PBE gives LaGa$_2$H (P3m1, trigonal) (element: H) a computed band gap with all the H removed of 0.00 eV.